Computed values

With DFT (r2SCAN), we obtain for a P substitutional on S (P(S)) (site 2 of 3) in CuGeLa3S7 (space group P63, No. 173) (1 out of 14) a net spin moment of the cell of 1 μB and a largest spin moment on one atom of 0.282 μB.

Calculations on a neutral As vacancy defect (Vac(As)) (site 4 of 7) in Al2As7GaIn4 (space group Cm, No. 8) (42-atom supercell) with vdW-DF2 (remark: doubtful) yield a net spin moment of the cell of 0.091 μB and a largest spin moment on one atom of 0.010 μB.

Calculations on a Pd substitutional on Al (Pd(Al)) in chalcopyrite AgAlS2 (space group I-42d, No. 122) (1 out of 8) with r2SCAN+D3(BJ)-ATM yield a net spin moment of the cell of 3 μB and a largest spin moment on one atom of 1.013 μB.

With hybrid DFT (HSE06), we obtain for a P substitutional on S (P(S)) in ordered Mg0.25Cd0.5Hg0.25S (space group I-42m, No. 121) (1 out of 16) (remark: doubtful) a net spin moment of the cell of 1 μB and a largest spin moment on one atom of 0.389 μB.